DFT results

r²SCAN gives ordered Hf0.5Zr2.5C2 in C2/m, monoclinic an ε″ (interband, 0.5 eV) of 46, an ε″ (interband, 0.75 eV) of 35, an ε″ (interband, 1 eV) of 28, an ε″ (interband, 1.25 eV) of 26, an ε″ (interband, 1.5 eV) of 22 and an ε″ (interband, 2 eV) of 12.
r²SCAN+rVV10 gives Cs2 Sc2 Se6 Zr1 in C2/m, monoclinic a density of states effective mass for electrons of 1.4 m_e, a conduction-band effective DOS at 300 K of 4.4e+19 cm⁻³, a spacing of the two lowest CBs of 0.30 eV, a hole effective mass of 0.57 m_e, a density of states effective mass of holes of 1.6 m_e and an effective density of states for holes at T = 300 K of 5.1e+19 cm⁻³.